{"compound": "CsPbBiF6", "space_group": "P312", "method": "PET-MAD-S 1.6 (machine-learned potential)", "elastic stiffness coefficient c44 [GPa]": 8.27, "Voigt-Reuss-Hill Poisson ratio ν_VRH": 0.371, "speed of sound (longitudinal, polycrystalline) [km/s]": 2.256, "transverse acoustic velocity v_T in polycrystalline form [km/s]": 1.022, "Debye characteristic temperature from elastic data [K]": 117.9}